Simulation summary

* amorphous Sb40Ge24Se36: r2SCAN with HSE06's shift (remark: a learned potential made the glass) refractive index at 1550 nm 4.409